Calculated properties

Bi_{Ga} in zincblende GaAs (charge +2, atom: As with 3 Ga at 2.48 Å and 1 Bi at 2.70 Å, 2.7 Å from the defect) was studied in r2SCAN, where its Bader charge of As (ground state) equals -0.54 e and its change in the Bader charge of As (from the perfect crystal) equals 0.13 e.
Within r2SCAN, Be on Al's site next to interstitial H in zinc-blende AlAs (space group F-43m) (charge 0, atom: As with 1 H at 1.53 Å and 3 Al at 2.47 Å, 1.5 Å from the defect) is found to have a Bader charge of As (ground state) of -1.12 e and a change in the Bader charge of As (from the perfect crystal) of 0.87 e.